First-principles data

YBiSe$_3$ (space group #11); r2SCAN+SOC (remark: The undoped crystal's own electrons and holes change the coefficient by 10 μV/K or more up to 10¹⁸ per cm³ at 900 K, and the second set's often at heavier doping and lower temperature too. Those values hang on the gap, and on giving electrons and holes the same relaxation time. r2SCAN usually makes a gap too narrow. HSE06 gives these bands a gap of 1.04 eV); largest principal value of the undoped σ/τ tensor at 600 K: 0.0019 ×10¹⁸ per Ω m s; largest principal value of the undoped σ/τ tensor at 900 K: 0.044 ×10¹⁸ per Ω m s; relaxation-time-normalized conductivity at 600 K (undoped, second-highest principal value): 0.0015 ×10¹⁸ per Ω m s; relaxation-time-normalized conductivity at 900 K (undoped, second-highest principal value): 0.043 ×10¹⁸ per Ω m s; σ$_3$/τ (undoped, 600 K): 0.00048 ×10¹⁸ per Ω m s; σ$_3$/τ (undoped, 900 K): 0.014 ×10¹⁸ per Ω m s
IrGa$_2$ (space group #63); HSE06+SOC; undoped electrical conductivity over relaxation time along the a axis at 300 K: 1000 ×10¹⁸ per Ω m s; undoped electrical conductivity over relaxation time along the a axis at 600 K: 1000 ×10¹⁸ per Ω m s; undoped electrical conductivity over relaxation time along the a axis at 900 K: 1000 ×10¹⁸ per Ω m s; σ$_b$/τ (undoped, 300 K): 110 ×10¹⁸ per Ω m s; σ$_b$/τ (undoped, 600 K): 110 ×10¹⁸ per Ω m s; σ$_b$/τ (undoped, 900 K): 100 ×10¹⁸ per Ω m s
BaSi2 (space group P4332); HSE06+SOC; undoped electrical conductivity over relaxation time at 300 K: 0.0053 ×10¹⁸ per Ω m s; undoped electrical conductivity over relaxation time at 600 K: 0.48 ×10¹⁸ per Ω m s; undoped electrical conductivity over relaxation time at 900 K: 2.6 ×10¹⁸ per Ω m s
monoclinic NiP$_2$; r2SCAN+SOC (remark: The undoped crystal's own electrons and holes change the coefficient by 10 μV/K or more up to 10¹⁹ per cm³ at 600 K and up to 10²⁰ at 900 K, and the second set's often at heavier doping and lower temperature too. Those values, of which some even have their sign reversed, hang on the gap, and on giving electrons and holes the same relaxation time. r2SCAN usually makes a gap too narrow); largest principal value of the undoped σ/τ tensor at 300 K: 0.0017 ×10¹⁸ per Ω m s; largest principal value of the undoped σ/τ tensor at 600 K: 0.49 ×10¹⁸ per Ω m s; largest principal value of the undoped σ/τ tensor at 900 K: 3.8 ×10¹⁸ per Ω m s; relaxation-time-normalized conductivity at 300 K (undoped, second-highest principal value): 0.00029 ×10¹⁸ per Ω m s; relaxation-time-normalized conductivity at 600 K (undoped, second-highest principal value): 0.092 ×10¹⁸ per Ω m s; relaxation-time-normalized conductivity at 900 K (undoped, second-highest principal value): 0.86 ×10¹⁸ per Ω m s
BaSrAg$_2$As$_2$ (space group #164); r2SCAN+SOC (remark: The undoped crystal's own electrons and holes change the coefficient by 10 μV/K or more up to 10¹⁸ per cm³ at 600 K and up to 10¹⁹ at 900 K, and the second set's often at heavier doping and lower temperature too. Those values hang on the gap, and on giving electrons and holes the same relaxation time. r2SCAN usually makes a gap too narrow. HSE06 gives these bands a gap of 0.52 eV); undoped electrical conductivity over relaxation time along the a axis at 300 K: 0.0052 ×10¹⁸ per Ω m s; undoped electrical conductivity over relaxation time along the a axis at 600 K: 0.25 ×10¹⁸ per Ω m s; undoped electrical conductivity over relaxation time along the a axis at 900 K: 1.5 ×10¹⁸ per Ω m s; conductivity-to-relaxation-time ratio (undoped, c direction, 300 K): 0.00065 ×10¹⁸ per Ω m s; conductivity-to-relaxation-time ratio (undoped, c direction, 600 K): 0.035 ×10¹⁸ per Ω m s; conductivity-to-relaxation-time ratio (undoped, c direction, 900 K): 0.21 ×10¹⁸ per Ω m s
CaZnSn (space group #186); r2SCAN+SOC (remark: The undoped crystal's own electrons and holes change the coefficient by 10 μV/K or more up to 10²⁰ per cm³ at 300 K, up to 10²⁰ at 600 K and up to 10²⁰ at 900 K, and the second set's often at heavier doping and lower temperature too. Those values, of which some even have their sign reversed, hang on the overlap, and on giving electrons and holes the same relaxation time. r2SCAN can close a real gap); undoped electrical conductivity over relaxation time at 300 K: 54 ×10¹⁸ per Ω m s; undoped electrical conductivity over relaxation time at 600 K: 56 ×10¹⁸ per Ω m s; undoped electrical conductivity over relaxation time at 900 K: 60 ×10¹⁸ per Ω m s
BiCdSe$_2$I (space group #12); r2SCAN+SOC (remark: The undoped crystal's own electrons and holes change the coefficient by 10 μV/K or more up to 10¹⁸ per cm³ at 900 K, and the second set's often at heavier doping and lower temperature too. Those values hang on the gap, and on giving electrons and holes the same relaxation time. r2SCAN usually makes a gap too narrow. HSE06 gives these bands a gap of 1.58 eV); largest principal value of the undoped σ/τ tensor at 600 K: 8.3e-05 ×10¹⁸ per Ω m s; largest principal value of the undoped σ/τ tensor at 900 K: 0.010 ×10¹⁸ per Ω m s; relaxation-time-normalized conductivity at 600 K (undoped, second-highest principal value): 1.9e-05 ×10¹⁸ per Ω m s; relaxation-time-normalized conductivity at 900 K (undoped, second-highest principal value): 0.0021 ×10¹⁸ per Ω m s; σ$_3$/τ (undoped, 600 K): 1.7e-05 ×10¹⁸ per Ω m s; σ$_3$/τ (undoped, 900 K): 0.0018 ×10¹⁸ per Ω m s
Pt5PbSi (space group P4/mmm); HSE06+SOC; undoped electrical conductivity over relaxation time at 300 K: 140 ×10¹⁸ per Ω m s; undoped electrical conductivity over relaxation time at 600 K: 140 ×10¹⁸ per Ω m s; undoped electrical conductivity over relaxation time at 900 K: 150 ×10¹⁸ per Ω m s
2H-LiNbS$_2$; HSE06+SOC; undoped electrical conductivity over relaxation time along the a axis at 600 K: 0.00012 ×10¹⁸ per Ω m s; undoped electrical conductivity over relaxation time along the a axis at 900 K: 0.0084 ×10¹⁸ per Ω m s; conductivity-to-relaxation-time ratio (undoped, c direction, 600 K): 0.00014 ×10¹⁸ per Ω m s; conductivity-to-relaxation-time ratio (undoped, c direction, 900 K): 0.0097 ×10¹⁸ per Ω m s
Ag$_2$Bi$_2$O$_2$SeS (space group #99); HSE06+SOC; undoped electrical conductivity over relaxation time at 600 K: 0.00070 ×10¹⁸ per Ω m s; undoped electrical conductivity over relaxation time at 900 K: 0.027 ×10¹⁸ per Ω m s
BeZnSi$_2$P$_4$ (space group #82); r2SCAN+SOC; undoped electrical conductivity over relaxation time along the a axis at 900 K: 0.0011 ×10¹⁸ per Ω m s; conductivity-to-relaxation-time ratio (undoped, c direction, 900 K): 0.0012 ×10¹⁸ per Ω m s
3R-WSe2 (space group R3m); HSE06+SOC; undoped electrical conductivity over relaxation time along the a axis at 900 K: 0.0025 ×10¹⁸ per Ω m s; conductivity-to-relaxation-time ratio (undoped, c direction, 900 K): 0.0017 ×10¹⁸ per Ω m s
DyMoB4 (space group Pbam); r2SCAN+SOC (remark: The undoped crystal's own electrons and holes change the coefficient by 10 μV/K or more up to 10¹⁸ per cm³ at 300 K, up to 10¹⁹ at 600 K and up to 10²⁰ at 900 K, and the second set's often at heavier doping and lower temperature too. Those values, of which some even have their sign reversed, hang on the gap, and on giving electrons and holes the same relaxation time. r2SCAN usually makes a gap too narrow. In the DFT code and without spin-orbit coupling, HSE06 gives these bands a gap of 0.49 eV); undoped electrical conductivity over relaxation time at 300 K: 0.018 ×10¹⁸ per Ω m s; undoped electrical conductivity over relaxation time at 600 K: 0.93 ×10¹⁸ per Ω m s; undoped electrical conductivity over relaxation time at 900 K: 4.1 ×10¹⁸ per Ω m s
HgAg₂GeO₄ (space group Fmm2, orthorhombic); r2SCAN+SOC (remark: The undoped crystal's own electrons and holes change the coefficient by 10 μV/K or more up to 10²¹ per cm³ at 300 K, up to 10²¹ at 600 K and up to 10²¹ at 900 K, and the second set's often at heavier doping and lower temperature too. Those values, of which some even have their sign reversed, hang on the overlap, and on giving electrons and holes the same relaxation time. r2SCAN can close a real gap. HSE06 gives these bands a gap of 0.81 eV); undoped electrical conductivity over relaxation time along the a axis at 300 K: 4.1 ×10¹⁸ per Ω m s; undoped electrical conductivity over relaxation time along the a axis at 600 K: 7.1 ×10¹⁸ per Ω m s; undoped electrical conductivity over relaxation time along the a axis at 900 K: 11 ×10¹⁸ per Ω m s; σ$_b$/τ (undoped, 300 K): 9.0 ×10¹⁸ per Ω m s; σ$_b$/τ (undoped, 600 K): 14 ×10¹⁸ per Ω m s; σ$_b$/τ (undoped, 900 K): 21 ×10¹⁸ per Ω m s
BaSiTe3 (space group P-1); HSE06+SOC; largest principal value of the undoped σ/τ tensor at 900 K: 0.0029 ×10¹⁸ per Ω m s; relaxation-time-normalized conductivity at 900 K (undoped, second-highest principal value): 0.00098 ×10¹⁸ per Ω m s; σ$_3$/τ (undoped, 900 K): 0.00059 ×10¹⁸ per Ω m s
ordered ZnTe$_{0.8}$Se$_{0.2}$ (space group #156); HSE06+SOC; undoped electrical conductivity over relaxation time along the a axis at 600 K: 2e-05 ×10¹⁸ per Ω m s; undoped electrical conductivity over relaxation time along the a axis at 900 K: 0.0018 ×10¹⁸ per Ω m s